Calculated properties

Crystal; Symmetry; lab value; Functional; Remark; Result
rock-salt lead selenide; -; zone-centre LO phonon 133 cm⁻¹ (NaCl type, 300 K); HSE06+D3; -; "top Γ-point phonon frequency ν_max with the long-range dipole-dipole (LO-TO) correction 155 cm-1; longitudinal-optical (LO) phonon frequency at the Brillouin zone center 155 cm-1"
chalcopyrite copper gallium sulfide; -; -; HSEsol; the highest of several in any direction; longitudinal-optical (LO) phonon frequency at the Brillouin zone center 406 cm-1
CsBi3Se5; Pnma; -; r²SCAN; -; formation energy from the elements -0.68 eV atom⁻¹
PrAs; Fm-3m; a = 6.01 Å (NaCl type, 298 K); OFR2; -; a-axis lattice constant 6.027 angstrom